Calculations on the gas-phase ligand exchange MoF5 + SiH2Cl2 → MoHF4 + SiHCl2F with PW6B95-D3(BJ)//ωB97X-D3(BJ) (ωB97X-V for some structures) (remark: not checked against measurements) yield a doublet TS enthalpy relative to isolated reactants (T = 298 K) of 29.1 kJ mol⁻¹. Calculations on the band of the Mo-Cl stretch of Cl bonded to Mo (mixed with the Mo-O stretch of OH bonded to Mo and Si; 2 modes per cell) at the reacting site before the step O-H* + O-MoCl4* → (O)2MoCl3* + HCl (earlier: MoCl5 binds at O-H and loses Cl as HCl) on a-SiO$_{2}$ (4.1 OH/nm²) (computational cell 1.5 nm² in area) with DFT-PBEsol (remark: such values missed their lab check in r2SCAN+rVV10; one small patch, and a learned potential made the glass; less sure, as it couples to atoms that were held) yield an intensity-weighted harmonic frequency ΣI_iω_i/ΣI_i of 429 1/cm. Calculations on an O vacancy near the interface of amorphous Al2O3 on β-Ga2O3(-201) (1.1 Å into the amorphous Al2O3 from interface 1, at a site bonded to 3 Al) with TASK (remark: one site in one model; a metastable level in HSE06; not converged with the cell's size; a lower structure may be missing; the same calculation in HSE06 missed its lab check) yield an ε(+2/+1) − E$_{VBM}$(β-Ga$_{2}$O$_{3}$) of 3.33 eV. Calculations on atomic O on the (111) facet of NiSi terminated by both Ni and Si, precovered with 8.6 CO per square nanometre (slab area 1.16 × 10⁻¹⁴ cm² per cell) with optB88-vdW//rev-vdW-DF2 (remark: the same calculation in rev-vdW-DF2 missed its lab check on clean surfaces; the surface itself rearranges; the layer rearranges into a higher form than its reference, and a lower one may exist) yield an E$_{f}$ (vs. H$_{2}$O(g), H$_{2}$(g)) of -1.11 eV and a change in E$_{ads}$ with respect to the pristine surface (positive = less strongly bound) of 0.28 eV. With r2SCAN+rVV10, we obtain for Ta at the coincidence interface of Rh(111) with two sheets of graphene (one solute atom per 0.81 nm², matched at 13:16 surface cells, rotated by 13.9°, graphene strained by -1.6% and -1.6%) (remark: not checked against measurements; an idealized interface, with no sites tried inside the graphene; the host has moments that may be an artifact) a free-surface segregation energy from a substitutional site in bulk Rh (negative if bound) (solute on the graphene fracture surface) of 8.91 eV. Calculations on an O atom (bonded to 1 In, 1 Ga and 1 Zn; 2.66 Å from the defect) at an O vacancy (charge +2; the missing O was bonded to 1 In and 2 Zn; nearest metals Zn at 2.0 Å, In at 2.2 Å, Zn at 2.4 Å, Ga at 2.7 Å and Ga at 2.7 Å) in am-InGaZnO$_{4}$ with HSE06 on r2SCAN geometries (remark: such values missed their lab check; a learned potential made the glass) yield a ¹⁷O QCC (C_Q) of 5.98 MHz. With r2SCAN+rVV10, we obtain for a shorted capacitor of polar (Pca21) Hf0.5Zr0.5O2 (111) between Pt(111) electrodes (6 cation planes thick, ordered alloy, fcc Pt strained to fit the film, abrupt single-domain model, polarization counted from cubic fluorite, with W in place of all the outermost cations and 1 O added for each outermost cation at its top interface) (remark: not checked against measurements; an electrode reconstructed; sensitive to spin; such voltages were far off in lab checks, mostly with the wrong sign) a built-in bias from the top-minus-bottom electron barrier difference at zero electric displacement of -0.36 V. With DFT-r2SCAN, we obtain for palladium substituting for niobium in ferroelectric lithium metaniobate (remark: this charge state isn't settled) a nearest-neighbour Pd–O distance, charge state +7 of 1.89 Å, a Pd dopant offset from the lattice site at q = +7 of 0.45 Å, a nearest-neighbour Pd–O distance, charge state +6 of 1.88 Å, a Pd dopant offset from the lattice site at q = +6 of 0.42 Å, a nearest-neighbour Pd–O distance, charge state +5 of 1.90 Å and a Pd dopant offset from the lattice site at q = +5 of 0.61 Å.